{"formula": "AgGaAl", "sg": "P3m1, No. 156", "xc": "DFT-r2SCAN", "Im ε_inter at ħω = 3 eV": 13, "Im ε_inter at ħω = 5 eV": 2.7}
{"formula": "Ba2Au3GaSb4", "sg": "P-4m2, No. 115", "xc": "r²SCAN+rVV10", "Im ε_inter at ħω = 3 eV": 15, "Im ε_inter at ħω = 5 eV": 6.6}
{"formula": "SrPd4Pt2", "sg": "I4/mmm, No. 139", "xc": "DFT-r2SCAN", "Im ε_inter at ħω = 3 eV": 10, "Im ε_inter at ħω = 5 eV": 5.4}
{"formula": "Sc3Sn7", "sg": "Cmmm, No. 65", "xc": "DFT-r2SCAN", "Im ε_inter at ħω = 3 eV": 18, "Im ε_inter at ħω = 5 eV": 7.8}
{"formula": "Ca2MgGeN", "sg": "P4/mmm, No. 123", "xc": "DFT-r2SCAN", "Im ε_inter at ħω = 3 eV": 13, "Im ε_inter at ħω = 5 eV": 7.9}
{"formula": "ScHf3Zr2", "sg": "P-62m, No. 189", "xc": "DFT-r2SCAN", "Im ε_inter at ħω = 0.5 eV": 41, "Im ε_inter at ħω = 0.75 eV": 48, "Im ε_inter at ħω = 1 eV": 44, "Im ε_inter at ħω = 1.25 eV": 32, "Im ε_inter at ħω = 1.5 eV": 25, "Im ε_inter at ħω = 2 eV": 24}
{"formula": "CrNi9Zn2", "sg": "P4/mmm, No. 123", "xc": "DFT-r2SCAN", "Im ε_inter at ħω = 3 eV": 12, "Im ε_inter at ħω = 5 eV": 5.7}
{"formula": "V4NiAuC2", "sg": "P-6m2, No. 187", "xc": "DFT-r2SCAN", "Im ε_inter at ħω = 3 eV": 16, "Im ε_inter at ħω = 5 eV": 9.5}
{"formula": "GdIr2B2", "sg": "Fddd, No. 70", "xc": "DFT-r2SCAN", "Im ε_inter at ħω = 3 eV": 13, "Im ε_inter at ħω = 5 eV": 8.0}
{"formula": "LaRhGeF", "sg": "P4/nmm, No. 129", "xc": "DFT-r2SCAN", "Im ε_inter at ħω = 0.5 eV": 0.41, "Im ε_inter at ħω = 0.75 eV": 10, "Im ε_inter at ħω = 1 eV": 15, "Im ε_inter at ħω = 1.25 eV": 14, "Im ε_inter at ħω = 1.5 eV": 13, "Im ε_inter at ħω = 2 eV": 16}
{"formula": "1T-TiSe2", "sg": "P-3m1, No. 164", "xc": "r²SCAN+rVV10", "Im ε_inter at ħω = 3 eV": 6.6, "Im ε_inter at ħω = 5 eV": 7.8}
{"formula": "Ca2Au3GaGe4", "sg": "P-4m2", "xc": "DFT-r2SCAN", "Im ε_inter at ħω = 0.5 eV": 63, "Im ε_inter at ħω = 0.75 eV": 31, "Im ε_inter at ħω = 1 eV": 22, "Im ε_inter at ħω = 1.25 eV": 17, "Im ε_inter at ħω = 1.5 eV": 16, "Im ε_inter at ħω = 2 eV": 21}